Simulation summary

TiN / LAK / density of states within about 0.2 eV of the Fermi energy 0.420 states/eV per atom / mean Fermi velocity ⟨v$_F$⟩ 7.185 10⁵ m/s / Hill shear modulus 188.1 GPa / Young's modulus (Voigt–Reuss–Hill average) 459.9 GPa / elastic constant C$_{11}$ 580.6 GPa / elastic constant C$_{12}$ 124.5 GPa [experimental value: shear modulus 173 GPa (Brillouin scattering), Young's modulus 343 GPa, C11 631 GPa (cubic), C12 165 GPa (cubic)]
FeCoSi$_4$ (R$\bar{3}$m, No. 166), P = 10 GPa / rev-vdW-DF2 / density of states within about 0.2 eV of the Fermi energy 0.563 states/eV per atom
ordered Ta$_{0.5}$Nb$_{0.5}$Mo (P2/m, No. 10) / DFT-PBEsol / density of states within about 0.2 eV of the Fermi energy 0.642 states/eV per atom / mean Fermi velocity ⟨v$_F$⟩ 6.204 10⁵ m/s / Hill shear modulus 80.31 GPa / Young's modulus (Voigt–Reuss–Hill average) 216.6 GPa / Hill-averaged Poisson ratio 0.348 / polycrystalline longitudinal elastic wave velocity v$_l$ 5.398 km/s
Ti$_3$MoSi$_4$ (Pm, No. 6) / DFT-PBEsol / density of states within about 0.2 eV of the Fermi energy 0.603 states/eV per atom